First-principles data

We ran PBEsol on the (110) surface of NbW4 (C2/m) (4.2 Å film) and found that its work function is 4.55 eV. When HfTi₄N₄ (I4/m) is calculated with rev-vdW-DF2, the density of states within about 0.2 eV of the Fermi level is 0.494 states/eV per atom. When the (001) surface plane of IrInO₄ (P2/c) (7.9 Å slab) is calculated with r²SCAN, the surface energy is 1.43 J/m2. We ran r²SCAN on the (110) surface of CrB-type YGe (Cmcm) (3.9 Å film) and found that its mean distance to the nearest neighbour is 2.855 Å, its distance between the film's outermost nuclei is 2.341 Å and its shortest distance between two atoms is 2.786 Å. We ran LDA on the (112̄0) surface plane of ScTlGeCl₆ (P312) (10.0 Å slab) (remark: doubtful: it includes the strain energy of another functional's geometry) and found that its surface energy is 0.33 J/m2. We ran mTASK on a 2D sheet of YHBrI (P6₃mc) (thickness 1 layer) (remark: doubtful) and found that its electron affinity is 1.60 eV. We ran vdW-DF on the (112̄0) surface plane of Sr₂IrZn (R3m) (15.1 Å slab) (remark: doubtful: it includes the strain energy of another functional's geometry) and found that its surface energy is 0.84 J/m2. When antifluorite Mg₂Ge is calculated with GW (G₀W₀@HSE06), the calculated band gap is 0.56 eV. As measured, it has a band gap of 0.53 eV (300 K, indirect). When an arsenic-for-selenium substitution (As_Se) in Cd₃HgS₃Se (Amm2) (substitution level 1/4) is calculated with r²SCAN, the lattice constant a is 4.160 Å, the lattice constant b is 8.430 Å, the lattice constant c is 12.02 Å, the mean distance from the doped site to its 4 nearest neighbours is 2.585 Å and the change in volume per atom is -0.170 %. We ran r²SCAN on GaAlIn₄P₃Sb₃ (Pmm2) and found that its bulk modulus is 58 GPa. When the (010) surface plane of Ag₂SiSe₃ (Cmc2₁) (10.8 Å slab) is calculated with LDA, the electron affinity is 4.59 eV. We ran r²SCAN on Fe substituting for Co (next to 6 Co) in TiTa3Co7Cu (P3m1) (1 in 21) (remark: doubtful) and found that its density of states within about 0.4 eV of the Fermi level is 1.071 states/eV per atom, its spin polarisation near the Fermi level is -9.60 %, its net spin moment of the cell is 31.02 μB and its largest spin moment on one atom is 2.570 μB. When neutral lithium on the barium site (Li_Ba) (site 1 of 2) in LiBa₃Nb₂O₉ (P3̄m1) (45-atom supercell) is calculated with r²SCAN, the density of states within about 0.4 eV of the Fermi level is 0.675 states/eV per atom. When TiNiSi (P6̄2m) is calculated with BEEF-vdW, the density of states within about 0.2 eV of the Fermi level is 0.657 states/eV per atom. When a neutral Mg vacancy in MgAu3Cu (C2/c) (30-atom cell, from the pure elements) is calculated with PBEsol, the defect formation energy is 2.03 eV. We ran DD-r²SCANH on CdSnO₂ (P1) and found that its calculated widest gap near the Fermi level is 2.573 eV and its calculated gap between filled and empty levels is 2.573 eV.